First-principles data

Calculations on an O atom (bonded to 3 Ga; 3.05 Å from the defect) at interstitial H (charge +1; as a hydroxyl; nearest metals Zn at 2.4 Å, Ga at 2.6 Å, Ga at 2.6 Å, Zn at 2.8 Å and Zn at 2.8 Å) in non-crystalline Ga-Zn oxide of metal composition Ga:Zn = 5:1 with LAK on r²SCAN geometries (remark: such values missed their lab check; a learned potential made the glass) yield a ¹⁷O QCC (C_Q) of 5.60 MHz.

With r²SCAN-D4//ωB97X-D3(BJ), we obtain for gaseous W(N2) (name: (dinitrogen)tungsten) (remark: a ground state's spin is unsure) an E$_{elec}$(S=3) − E$_{elec}$(S=2) of -0.16 eV.